formula & space group & case & theory & remark & result \\
\hline
Ni₆Cu₅Al & #71 & - & r2SCAN+rVV10 & - & ΔH_f -0.1 eV/atom \\
Pt₅Al & #123 & - & DFT-LDA & doubtful: it includes the strain energy of another functional's geometry & ΔH_f -0.4 eV/atom \\
perovskite EuCrO₃ & - & - & CHGNet 0.3.0 (machine-learned potential) & not the ground state & volume per atom 12 Å³ per atom \\
EuRh₂Ge₂ & #139 & (1 0 0)-oriented surface, 4.1 Å thick & GGA-PBEsol & - & mean NN distance 2.512 Å; film thickness (nucleus to nucleus) 2.480 Å; minimum atomic pair distance r_min 2.389 Å \\
Y₂Ir₃Ga & #194 & (101̄0)-oriented surface, 9.5 Å thick & HSE & - & calculated band gap 0.0 eV \\
TiVRuSn & #216 & - & HSE & - & maximum local spin moment 2.658 μ_B \\
Ta₂Ti₂Mo₅ & #42 & - & EAM (force field) & - & v_t (polycrystal) 2.906 km s⁻¹; θ_D^el 380.6 K \\
scheelite zirconium germanate & - & Er_Zr, sublattice concentration 1/4 & GGA-PBEsol & - & net spin magnetic moment per cell 4 μ_B; maximum local spin moment 3.074 μ_B \\